DFT results

r²SCAN+rVV10 gives Tl4CaO3 (P3m1) a net spin moment of 0.0 μB per atom.
r²SCANh predicts that cubic perovskite CsTaO₃ has a net spin moment of 0.0 μB per atom.
r2SCAN gives K₄V₂O₇ (potassium vanadium oxide) (C2/m, No. 12) a crystal density of 2.73 g/cm^3, an E_hull (compound itself excluded from the hull) of -9 meV per atom and an atomization energy per atom of 4.98 eV atom⁻¹.
PBEsol gives NbRhSi (niobium rhodium silicide) (Pnma, No. 62) a crystal density of 8.59 g/cm^3 and a DOS(EF) of 0.21 per eV per atom.
HSE06 predicts that Na₂ZnO₂ (sodium zinc oxide) (P2₁/c, No. 14) has a computed minimum direct band gap of 2.88 eV.
HSE06 gives Ca₂YCuS₄ (calcium yttrium copper sulfide) (C2/m, No. 12) a computed minimum direct band gap of 2.17 eV.
HSE06 gives Tl₄Ba₃O₅ (thallium barium oxide) (R3̄m, No. 166) a computed band gap Eg of 2.5 eV.
When Ba3P2 (phase not stated) is measured, the formation enthalpy is -118 kcal/mol (298 K). PBE gives Ba₃P₂ (barium phosphide) (Immm, No. 71) a formation energy per atom of -1.0 eV atom⁻¹.